Compound & Space group & System & Method & Heat of solution of As on C's site [eV] & Heat of solution of As on C's site at saturation [eV] & Change of volume by one atom of As on C's site [Å³] \\
\hline
TiV$_2$C$_2$ & Immm, No. 71 & isolated As solute atom & r2SCAN & 2.52 & 4.05 & 13.8 \\